Computed values

1. the gas-phase dissociative ionization e⁻ + CrO2Cl(NH2) → CrO2Cl⁺ + NH2 + 2 e⁻: PBE0-D3(BJ)//ωB97X-D3(BJ) (remark: not checked against measurements) thermochemical threshold energy at 0 K 13.52 eV
2. gas-phase ion-pair formation e⁻ + pyrrole → C4H4N⁺ (SMILES C1=C[N]C=C1) + H⁻ + e⁻: PBE0-D3(BJ)//ωB97X-D3(BJ) (remark: not checked against measurements; a ground state's spin is unsure) thermochemical threshold energy at 0 K 12.62 eV
3. gas-phase dissociative ionization e⁻ + Ga(OEt)2 → Ga(OEt)⁺ + OEt + 2 e⁻: B2GP-PLYP-D3(BJ)//ωB97X-D3(BJ) (remark: not checked against measurements; a structure keeps a stray imaginary mode) thermochemical threshold energy at 0 K 10.54 eV
4. the gas-phase ion-pair formation e⁻ + IrI(CO) → IrI⁻ + CO⁺ + e⁻: r2SCAN-D4//ωB97X-D3(BJ) (remark: not checked against measurements; a ground state's spin is unsure) thermochemical threshold energy at 0 K 14.62 eV
5. the gas-phase dissociative electron attachment e⁻ + CoBr → Co + Br⁻: PBE0-D3(BJ)//ωB97X-D3(BJ) (remark: not checked against measurements; the double hybrid and the other functionals disagree) thermochemical threshold energy at 0 K 0.13 eV
6. gas-phase ion-pair formation e⁻ + SH(NEtMe) → SH⁻ + NEtMe⁺ (rearranged) + e⁻: r2SCAN-D4//ωB97X-D3(BJ) (remark: not checked against measurements) thermochemical threshold energy at 0 K 5.41 eV
7. BCl(OH)⁺ + OH⁻ channel in the electron-impact ion-pair dissociation of gas-phase BCl(OH)2: r2SCAN-D4//ωB97X-D3(BJ) (remark: not checked against measurements) thermochemical threshold energy at 0 K 11.63 eV
8. gas-phase reaction e + IrCl → Ir⁺ + Cl + 2e: PBE0-D3(BJ)//ωB97X-D3(BJ) (remark: not checked against measurements; a ground state's spin is unsure) thermochemical threshold energy at 0 K 12.35 eV
9. F⁻ production by DEA to gas-phase SiF(NH2)3 with Si(NH2)3 as the neutral fragment: ωB97M-V//ωB97X-D3(BJ) (remark: not checked against measurements) thermochemical threshold energy at 0 K 3.75 eV
10. gas-phase ion-pair formation e⁻ + GaH(NMe2)2 → GaH(NMe2)⁺ + NMe2⁻ + e⁻: ωB97M-V//ωB97X-D3(BJ) (remark: not checked against measurements) thermochemical threshold energy at 0 K 9.25 eV
11. gas-phase ion-pair formation e⁻ + SnEt3Cl → SnEt3⁺ + Cl⁻ + e⁻: ωB97M-V//ωB97X-D3(BJ) (remark: not checked against measurements) thermochemical threshold energy at 0 K 6.83 eV
12. gas-phase ion-pair formation e⁻ + SiMe2(OH)2 → SiMe2(OH)⁺ + OH⁻ + e⁻: ωB97M-V//ωB97X-D3(BJ) (remark: not checked against measurements) thermochemical threshold energy at 0 K 10.10 eV
13. dissociative (e,2e) reaction of gas-phase RuO leading to O⁺ and atomic Ru: CCSD(T)//ωB97X-D3(BJ) (remark: not checked against measurements; some of this molecule's thresholds have a large triples correction; an atom's spin-orbit lowering may be too small) thermochemical threshold energy at 0 K 18.34 eV
14. the gas-phase dissociative electron attachment e⁻ + Nb(NtBu)Cl3 → Nb(NtBu)Cl2 + Cl⁻: PBE0-D3(BJ)//ωB97X-D3(BJ) (remark: not checked against measurements) thermochemical threshold energy at 0 K 1.05 eV
15. gas-phase dissociative electron attachment e⁻ + GaMe(OAc) → Ga(OAc)⁻ + CH3: PBE0-D3(BJ)//ωB97X-D3(BJ) (remark: not checked against measurements) thermochemical threshold energy at 0 K 1.01 eV
16. dissociative electron attachment to gas-phase GeS yielding S⁻ and Ge: r2SCAN-D4//ωB97X-D3(BJ) (remark: not checked against measurements; an atom's spin-orbit lowering may be too small) thermochemical threshold energy at 0 K 3.57 eV
17. reaction RhCl2(OH)(g) + e⁻ → RhCl2⁺(g) + OH(g) + 2e⁻: B2GP-PLYP-D3(BJ)//ωB97X-D3(BJ) (remark: not checked against measurements; a ground state's spin is unsure) thermochemical threshold energy at 0 K 12.31 eV
18. Cl⁻ production by DEA to gas-phase PbCl2 with PbCl as the neutral fragment: r2SCAN-D4//ωB97X-D3(BJ) (remark: not checked against measurements) thermochemical threshold energy at 0 K -0.12 eV
19. gas-phase dissociative electron attachment e⁻ + Zr(OiPr)4 → Zr(OiPr)3 + OiPr⁻: r2SCAN-D4//ωB97X-D3(BJ) (remark: not checked against measurements) thermochemical threshold energy at 0 K 3.04 eV
20. gas-phase dissociative ionization e⁻ + RuCpMe → RuCp⁺ + CH3 + 2 e⁻: B2GP-PLYP-D3(BJ)//ωB97X-D3(BJ) (remark: not checked against measurements) thermochemical threshold energy at 0 K 8.56 eV
21. dissociative electron attachment to gas-phase AlFBr2 yielding AlFBr⁻ + Br: B2GP-PLYP-D3(BJ)//ωB97X-D3(BJ) (remark: not checked against measurements) thermochemical threshold energy at 0 K 1.99 eV
22. gas-phase dissociative ionization e⁻ + pyrrole → C4H4N⁺ (SMILES C1=C[N]C=C1) + H + 2 e⁻: B2GP-PLYP-D3(BJ)//ωB97X-D3(BJ) (remark: this method's mean absolute error is over its lab check's limit; a ground state's spin is unsure) thermochemical threshold energy at 0 K 13.08 eV
23. the gas-phase dissociative ionization e⁻ + GeMe3(NMe2) → GeMe2(NMe2)⁺ + CH3 + 2 e⁻: r2SCAN-D4//ωB97X-D3(BJ) (remark: not checked against measurements) thermochemical threshold energy at 0 K 8.75 eV
24. gas-phase electron-impact dissociative ionization SiH2(CO) + e⁻ → CO⁺ + SiH2 + 2e⁻: r2SCAN-D4//ωB97X-D3(BJ) (remark: not checked against measurements) thermochemical threshold energy at 0 K 15.34 eV